Computed values

At the r2SCAN meta-GGA level, the H interstitial at the SiO₂/Si₀.₇₅Ge₀.₂₅(110) interface (Si₀.₇₅Ge₀.₂₅ strained to Si) (0.6 Å into the Si0.75Ge0.25 from interface 2, bonded to 1 O at charge +1, bonded to 1 Si at charge -1) (remark: one site in one model; a metastable level in HSE06; its depth differs with its charge; the same calculation in HSE06 missed its lab check) shows a Fermi level position above the Si₀.₇₅Ge₀.₂₅ VBM where the stable charge state changes between +1 and 0 of 0.47 eV.
According to ωB97X-D3(BJ), gaseous Hf(NCO)3⁻ (singlet, anion of: tris(isocyanato)hafnium) has a q_Hirshfeld(Hf) of 0.33 e and a Hirshfeld charge on each isocyanato ligand of -0.44 e.
At the PBE0-D3(BJ)//ωB97X-D3(BJ) level, the process e⁻ + TiF(OH)₃ → TiF(OH)₂⁻ + OH (DEA, gas phase) (remark: not checked against measurements) shows a thermochemical threshold at 0 K of 4.11 eV.
At the transition-state theory on rev-vdW-DF2//r2SCAN+rVV10 level, tricarbonyl(trimethylenemethane)ruthenium adsorbed on a full inhibitor layer of benzenethiol (bound by PhSH → C6H5S* + ½ H2; 5.4 per nm²) on clean (111) facet of Cu (1.48 nm² surface unit cell, gas-phase pressure of 10 Pa) (remark: not checked against measurements; with estimated vibrations) shows a log10 of the equilibrium fractional coverage by the intact molecule at 250 °C, ignoring reactions of -10.9.